Computed values

Within GGA-PBE, B2 IrAl [Pm-3m, #221] is found to have a mass density of 13.27 g/cm^3, a decomposition energy ΔEd (compound minus competing phases) of -293 meV/atom, a crystal binding energy relative to isolated atoms of 6.31 eV atom⁻¹ and a density of states at the Fermi energy of 0.21 per eV per atom. When it is measured, the density is 13.709 g/cm³ (X-ray). SrB4O7 [P1, #1] was studied in GGA-PBE, where its total magnetic moment per atom equals 0.00 μB per atom. Sc3Ga2Si [Cmcm] was studied in r²SCAN, where its average volume per atom equals 19.3 Å^3/atom. hexagonal perovskite RbCoCl3 [P63/mmc] was studied in r²SCAN+U, where its average volume per atom equals 25.7 Å^3/atom. CsRuSe2 [C2/c, #15] was studied in r²SCAN, where its E_f equals -0.73 eV atom⁻¹. Within r²SCAN, FeNi3 [R-3m, #166] is found to have a total magnetic moment per atom of 1.31 μB per atom. In the lab, FeNi3 (Cu3Au type, Pm-3m) shows a saturation moment per atom of 1.2 μB (0 K, ordered state). Within GGA-PBE, TaIrSb [F-43m, #216] is found to have a calculated band gap of 0.00 eV. SrTcRhSi2 [P4/nmm, #129] was studied in r²SCAN, where its bulk modulus equals 86 GPa. Within a learned potential, on a structure that the potential relaxed and DFT didn't, ScNi2Al2 [P-3m1, #164] is found to have an equilibrium volume V0 from ML force field relaxation only (no DFT relaxation) of 15.22 Å^3/atom, an E_f (MLIP energy and geometry, not DFT-relaxed) of -0.550 eV atom⁻¹ and a MLIP energy above competing phases (MLIP-relaxed structure, no DFT relaxation) of 105 meV/atom. Within r²SCAN, Tl2BaI4 [Cmmm, #65] is found to have an E_f of -1.30 eV atom⁻¹. Li3Y2Ni2Sb3 [P3m1] was studied in r²SCAN, where its mass density equals 5.67 g/cm^3, its decomposition energy ΔEd (compound minus competing phases) equals 88 meV/atom, its crystal binding energy relative to isolated atoms equals 3.79 eV atom⁻¹ and its density of states at the Fermi energy equals 0.09 per eV per atom. TiIrGa [Pnma] was studied in r²SCAN, where its total magnetic moment per atom equals 0.00 μB per atom.